Calculated properties

r2SCAN predicts that intermetallic V6MnRu5 [Immm] has an average net Bader charge per V atom of 1.04 e, an average net Bader charge per Mn atom of -0.35 e and an average net Bader charge per Ru atom of -1.18 e. r2SCAN gives SrRuAl11 [C2/m] an average net Bader charge per Sr atom of 1.25 e, an average net Bader charge per Ru atom of -4.26 e and an average net Bader charge per Al atom of 0.27 e. r2SCAN predicts that LiCa2Al [Fm-3m] has an average net Bader charge per Li atom of 0.83 e, an average net Bader charge per Ca atom of 1.24 e and an average net Bader charge per Al atom of -3.31 e. r2SCAN predicts that zirconium indium nitride (Zr4InN2) [Cmcm] has an average net Bader charge per Zr atom of 1.38 e, an average net Bader charge per In atom of -1.59 e and an average net Bader charge per N atom of -1.96 e. r2SCAN gives intermetallic Y2CoPd [P4/mmm] an average net Bader charge per Y atom of 1.54 e, an average net Bader charge per Co atom of -1.47 e and an average net Bader charge per Pd atom of -1.61 e. r2SCAN+U gives rubidium indium plutonium bromide (RbIn2PuBr6) [R3] an average net Bader charge per Rb atom of 0.86 e, an average net Bader charge per In atom of 0.75 e, an average net Bader charge per Pu atom of 1.95 e and an average net Bader charge per Br atom of -0.72 e. r2SCAN+U predicts that calcium manganese oxide (CaMn4O6) [P2_1] has an average net Bader charge per Ca atom of 1.58 e, an average net Bader charge per Mn atom of 1.64 e and an average net Bader charge per O atom of -1.35 e. r2SCAN predicts that Ti12InGa3 [Pmmm] has an average net Bader charge per Ti atom of 0.59 e, an average net Bader charge per In atom of -1.74 e and an average net Bader charge per Ga atom of -1.78 e. r2SCAN+rVV10 gives C10H12N2O6SZn [C2/c] an average net Bader charge per N atom of -1.34 e, an average net Bader charge per H atom of 0.28 e, an average net Bader charge per Zn atom of 1.40 e, an average net Bader charge per C atom of 0.21 e, an average net Bader charge per O atom of -1.37 e and an average net Bader charge per S atom of 4.06 e. r2SCAN+rVV10 predicts that thallium silver thorium telluride (Tl2Ag2ThTe4) [C2/m] has an average net Bader charge per Tl atom of 0.51 e, an average net Bader charge per Ag atom of 0.08 e, an average net Bader charge per Th atom of 2.02 e and an average net Bader charge per Te atom of -0.80 e. r2SCAN gives Ba3MoO6 [R-3] an average net Bader charge per Ba atom of 1.58 e, an average net Bader charge per Mo atom of 2.86 e and an average net Bader charge per O atom of -1.26 e. r2SCAN+rVV10 predicts that rubidium lutetium selenide (RbLuSe2) [P6_3/mmc] has an average net Bader charge per Rb atom of 0.78 e, an average net Bader charge per Lu atom of 1.93 e and an average net Bader charge per Se atom of -1.36 e. r2SCAN gives intermetallic VZn3 [P4/mmm] an average net Bader charge per V atom of 0.86 e and an average net Bader charge per Zn atom of -0.29 e. r2SCAN gives intermetallic Fe3RuIr12 [P4/mmm] an average net Bader charge per Fe atom of 0.91 e, an average net Bader charge per Ru atom of 0.42 e and an average net Bader charge per Ir atom of -0.26 e. r2SCAN predicts that Ti8PdSi2Bi4 [I-42m] has an average net Bader charge per Ti atom of 1.06 e, an average net Bader charge per Pd atom of -0.56 e, an average net Bader charge per Si atom of -1.76 e and an average net Bader charge per Bi atom of -1.11 e. r2SCAN+rVV10 gives manganese gallium chromium telluride (MnGaCr2Te6) [R3] an average net Bader charge per Mn atom of 0.93 e, an average net Bader charge per Ga atom of 0.70 e, an average net Bader charge per Cr atom of 0.99 e and an average net Bader charge per Te atom of -0.60 e. r2SCAN gives cadmium monoxide [I4/mcm] an average net Bader charge per Cd atom of 1.23 e and an average net Bader charge per O atom of -1.23 e. r2SCAN gives YVO8Se2 [Aem2] an average net Bader charge per Y atom of 2.33 e, an average net Bader charge per V atom of 2.33 e, an average net Bader charge per Se atom of 2.15 e and an average net Bader charge per O atom of -1.12 e. r2SCAN+U gives rubidium cobalt oxide (Rb2CoO4) [Pnma] an average net Bader charge per Rb atom of 0.89 e, an average net Bader charge per Co atom of 1.68 e and an average net Bader charge per O atom of -0.86 e. r2SCAN predicts that intermetallic Zr5Co4Ni [P4/mmm] has an average net Bader charge per Zr atom of 1.35 e, an average net Bader charge per Co atom of -1.34 e and an average net Bader charge per Ni atom of -1.41 e. r2SCAN predicts that Fe2ZrCP [Cmcm] has an average net Bader charge per Zr atom of 1.91 e, an average net Bader charge per Fe atom of 0.40 e, an average net Bader charge per C atom of -1.67 e and an average net Bader charge per P atom of -1.04 e. r2SCAN gives actinium magnesium vanadium nitride (AcMg2VN4) [Pmn2_1] an average net Bader charge per Mg atom of 1.69 e, an average net Bader charge per Ac atom of 2.03 e, an average net Bader charge per V atom of 1.95 e and an average net Bader charge per N atom of -1.84 e. r2SCAN gives intermetallic Sc4Co2Ir [R-3m] an average net Bader charge per Sc atom of 1.40 e, an average net Bader charge per Co atom of -1.71 e and an average net Bader charge per Ir atom of -2.17 e. r2SCAN predicts that intermetallic CaLa2Au6 [P6/mmm] has an average net Bader charge per Ca atom of 1.48 e, an average net Bader charge per La atom of 1.67 e and an average net Bader charge per Au atom of -0.80 e. r2SCAN gives TmLiSiO4 [Pnma] an average net Bader charge per Li atom of 0.91 e, an average net Bader charge per Tm atom of 2.27 e, an average net Bader charge per Si atom of 3.30 e and an average net Bader charge per O atom of -1.62 e. r2SCAN gives TiPt7 [I4/mmm] an average net Bader charge per Ti atom of 1.71 e and an average net Bader charge per Pt atom of -0.24 e. r2SCAN predicts that lithium zinc orthosilicate [Pmn2_1] has an average net Bader charge per Li atom of 0.90 e, an average net Bader charge per Zn atom of 1.32 e, an average net Bader charge per Si atom of 3.30 e and an average net Bader charge per O atom of -1.60 e. r2SCAN gives ScZr5Zn4 [P4/mmm] an average net Bader charge per Sc atom of 1.07 e, an average net Bader charge per Zr atom of 0.68 e and an average net Bader charge per Zn atom of -1.11 e. r2SCAN+rVV10 gives rhodium tin telluride (RhSnTe4) [C2/m] an average net Bader charge per Rh atom of -0.15 e, an average net Bader charge per Sn atom of 0.78 e and an average net Bader charge per Te atom of -0.16 e. r2SCAN predicts that Ca6RhAg5 [Cmmm] has an average net Bader charge per Ca atom of 1.32 e, an average net Bader charge per Rh atom of -1.84 e and an average net Bader charge per Ag atom of -1.22 e. r2SCAN predicts that Rb2PaO4 [I4/mmm] has an average net Bader charge per Rb atom of 0.86 e, an average net Bader charge per Pa atom of 2.94 e and an average net Bader charge per O atom of -1.16 e. r2SCAN+U predicts that LiMnP2O7 [C2] has an average net Bader charge per Li atom of 0.92 e, an average net Bader charge per Mn atom of 1.98 e, an average net Bader charge per P atom of 3.90 e and an average net Bader charge per O atom of -1.53 e.